Calculated properties

We ran rev-vdW-DF2 on a two-dimensional structure of MoTe2 (molybdenum ditelluride) (two layers, parallel, Te over a hollow) (remark: doubtful) and found that its electron affinity is 4.0 eV.
We ran LAK on a sheet of Bi2Se2Te and found that its electron affinity is 4.4 eV.